When Hf₄Pd [No. 139] is calculated with r2SCAN, the bulk modulus is 117 GPa.
When P63/mmc MoS2(0001) on P-3m1 MgCl2(0001) is calculated with r²SCAN+rVV10, the work of separation is 0.227 J/m², the shortest distance across is 3.50 Å and the interface dipole is 0.0797 eV.